DFT results

[PBEsol on rescaled r²SCAN geometries] Mo in Im-3m, H-S pair (interstitial H and S on Mo's site), 108-site supercell (remark: not checked against measurements): binding energy (of the most stable configuration found, positive if they attract) = 0.394 eV
[RPBE on rescaled r²SCAN geometries] Cu in No. 225, pair of substitutional vanadium (replacing copper) and interstitial oxygen atoms, 108-site supercell (remark: not checked against measurements): binding energy (of the most stable configuration found, positive if they attract) = 1.065 eV
[RPBE on r²SCAN+rVV10 geometries] isolated Cr atom on free-standing monolayer 1H-MoS2 stretched biaxially by 6%, with two closest-spaced S vacancies on opposite faces (remark: the same calculation in r2SCAN+rVV10 missed its lab check): binding energy (at its deepest site, against the free atom, positive if bound) = 2.79 eV, energy relative to the free atom (at the transition state for passing through) = -1.31 eV, energy relative to an adatom on the pristine sheet (at its deepest site) = -1.34 eV, energy relative to an adatom on the pristine sheet (at the transition state for passing through) = 0.14 eV
[PBEsol on rescaled r²SCAN geometries] CuAl2 in No. 140, interstitial C paired with Si substituting for Cu, θ phase structure, 96-site supercell, 3.83 Å apart, sharing 1 host neighbour, C beside 4 Al (remark: not checked against measurements; the lone Si has another site of nearly the same energy; may not be converged with the k-mesh): binding energy (positive if they attract) = -0.037 eV
[PBEsol on rescaled r²SCAN geometries] Ru in P63/mmc, Ta-C pair (Ta on Ru's site and interstitial C), 96-site supercell, 2.12 Å apart, sharing 4 host neighbours, C beside 5 Ru (remark: not checked against measurements): binding energy (positive if they attract) = 0.231 eV
[r²SCAN+rVV10] one Cs atom on free-standing monolayer 1T-TiS2 with two S vacancies, one in each face and as close as they can be (remark: this method missed its lab check; the empty opening is metastable): binding energy (at its deepest site, against the free atom, positive if bound) = 3.47 eV, energy relative to the free atom (at the transition state for passing through) = 0.03 eV, energy relative to bulk Cs (at its deepest site) = -2.69 eV, energy relative to bulk Cs (at the transition state for passing through) = 0.81 eV, energy relative to an adatom on the pristine sheet (at its deepest site) = 0.18 eV, energy relative to an adatom on the pristine sheet (at the transition state for passing through) = 3.67 eV
[HSE06+rVV10 on r²SCAN+rVV10 geometries] one Re atom on suspended single-layer 1H-WS2 with a vacancy cluster of one W plus three nearest-neighbour S atoms, cut from the top face (remark: the same calculation in r2SCAN+rVV10 missed its lab check): binding energy (at its deepest site, against the free atom, positive if bound) = 8.44 eV, energy relative to an adatom on the pristine sheet (at its deepest site) = -7.61 eV
[r²SCAN+rVV10] Re/1H-WSe2 monolayer with one upper-face Se monovacancy (one Re atom, no substrate) (remark: this method missed its lab check): binding energy (at its deepest site, against the free atom, positive if bound) = 4.93 eV, energy relative to the free atom (at the transition state for passing through) = -2.43 eV, energy relative to bulk Re (at its deepest site) = 3.03 eV, energy relative to bulk Re (at the transition state for passing through) = 5.53 eV, energy relative to an adatom on the pristine sheet (at its deepest site) = -4.11 eV, energy relative to an adatom on the pristine sheet (at the transition state for passing through) = -1.61 eV
[rev-vdW-DF2 on r²SCAN+rVV10 geometries] one Sr atom on free-standing monolayer 1H-MoSe2 with a vacancy of one Mo and all its six Se neighbours (remark: the same calculation in r2SCAN+rVV10 missed its lab check; the empty opening is metastable): binding energy (at its deepest site, against the free atom, positive if bound) = 5.15 eV, energy relative to the free atom (at the transition state for passing through) = -4.73 eV, energy relative to an adatom on the pristine sheet (at its deepest site) = -4.16 eV, energy relative to an adatom on the pristine sheet (at the transition state for passing through) = -3.73 eV
[rev-vdW-DF2 on r²SCAN+rVV10 geometries] one Ga atom on a free-standing 1H-WSe2 monolayer with an Se tetravacancy, two adjacent sites vacant in both the top and bottom faces (remark: the same calculation in r2SCAN+rVV10 missed its lab check): binding energy (at its deepest site, against the free atom, positive if bound) = 2.21 eV, energy relative to the free atom (at the transition state for passing through) = -1.42 eV, energy relative to an adatom on the pristine sheet (at its deepest site) = -1.25 eV, energy relative to an adatom on the pristine sheet (at the transition state for passing through) = -0.46 eV
[r²SCAN+rVV10] one Si atom on free-standing graphene with a four-atom hole (one C and its three neighbours) (remark: barely checked against measurements): binding energy (at its deepest site, against the free atom, positive if bound) = 4.29 eV, energy relative to an adatom on the pristine sheet (at its deepest site) = -3.72 eV
[HSE06+rVV10 on r²SCAN+rVV10 geometries] single Ca atom on freestanding monolayer 1H-MoTe2 with a V_Mo defect (remark: the same calculation in r2SCAN+rVV10 missed its lab check): binding energy (at its deepest site, against the free atom, positive if bound) = 5.05 eV, energy relative to the free atom (at the transition state for passing through) = -2.52 eV, energy relative to an adatom on the pristine sheet (at its deepest site) = -3.66 eV, energy relative to an adatom on the pristine sheet (at the transition state for passing through) = -1.13 eV
[r²SCAN+rVV10] Zr/1T-PtS2 monolayer with one upper-face S monovacancy (one Zr atom, no substrate) (remark: this method missed its lab check; at its deepest site the atom has taken the place of one Pt, which it pushed off; a lower state that displaces an atom of the sheet isn't counted): binding energy (at its deepest site, against the free atom, positive if bound) = 7.68 eV, energy relative to bulk Zr (at its deepest site) = -1.72 eV, energy relative to an adatom on the pristine sheet (at its deepest site) = -2.20 eV
[PBEsol on rescaled r²SCAN geometries] NiSi in No. 62, O_Ni–O_Ni pair (both O atoms off-center), MnP type structure, 96-site supercell, 2.50 Å apart, on lattice sites 2.65 Å apart, sharing no host neighbours, each O beside 3 Si (remark: not checked against measurements; may include binding to the vacancy beside O): binding energy (positive if they attract) = 1.529 eV
[rev-vdW-DF2 on r²SCAN+rVV10 geometries] Pb adatom on a free-standing 1T-TiS2 monolayer with a nearest-neighbour S divacancy across the layer, one vacancy in the top and one in the bottom face (remark: the same calculation in r2SCAN+rVV10 missed its lab check; the empty opening is metastable): binding energy (at its deepest site, against the free atom, positive if bound) = 3.04 eV, energy relative to the free atom (at the transition state for passing through) = -1.64 eV, energy relative to an adatom on the pristine sheet (at its deepest site) = 0.36 eV, energy relative to an adatom on the pristine sheet (at the transition state for passing through) = 1.76 eV
[HSE06+rVV10 on r²SCAN+rVV10 geometries] lone gold atom on a free-standing one-layer 1H-MoTe2 membrane with one vacant Te column (two Te atoms missing) (remark: the same calculation in r2SCAN+rVV10 missed its lab check; at its deepest site the atom has taken the place of one Mo, which it pushed off): binding energy (at its deepest site, against the free atom, positive if bound) = 3.54 eV, energy relative to an adatom on the pristine sheet (at its deepest site) = -2.29 eV